Computed values

According to HSE06, trigonal C4MoSiTi2 in P3m1 has a ΔHf of -0.02 eV per atom.

At the OFR2 level, monoclinic CsIn2Rb3Te4Tl2 in Pm shows a ΔHf of -0.66 eV per atom.

At the r2SCAN level, trigonal AgCaCl3 in P-31m shows a ΔHf of -1.87 eV per atom.

At the optB88-vdW level, triclinic As5P3Ta4 in P1 (remark: doubtful: it includes the strain energy of another functional's geometry) shows a ΔHf of -0.52 eV per atom.

According to rev-vdW-DF2, tetragonal LiRh2Zr in P4/mmm has a ΔHf of -0.53 eV per atom.

At the r2SCAN+SOC level, monoclinic InPdPt in C2/m shows a ΔHf of -0.50 eV per atom.

At the HSE06 level, tetragonal CuGaNi2 in P4/mmm shows a ΔHf of -0.26 eV per atom.

At the PBEsol level, Cs2HgI in Cmcm shows a ΔHf of -0.94 eV per atom.

According to PBEsol, NaYIn2Br6 in R3 has a ΔHf of -1.43 eV per atom.

According to PBEsol, monoclinic AgCuSe4Y2 in Cm has a ΔHf of -1.21 eV per atom.

According to r2SCAN+rVV10, hexagonal CaCuSi2 in P6_3/mmc has a ΔHf of -0.28 eV per atom.

According to r2SCAN, monoclinic AgAl2BrO3 in Cm has a ΔHf of -2.21 eV per atom.

At the HSE06 level, YCuSnS3 in P21/m shows a ΔHf of -1.20 eV per atom.

At the BLYP+SOC level, cubic AgHfIrSc in F-43m shows a ΔHf of -0.63 eV per atom.

In experiments on CdO (NaCl structure, Fm-3m), the formation enthalpy is -61 kcal/mol, or -1.32 eV/atom. At the r2SCAN level, rhombohedral CdO (cadmium(II) oxide) in R3m shows a ΔHf of -1.18 eV per atom.

According to LDA, rhombohedral AlAsIn3P3 in R3m (remark: doubtful: it includes the strain energy of another functional's geometry) has a ΔHf of -0.29 eV per atom.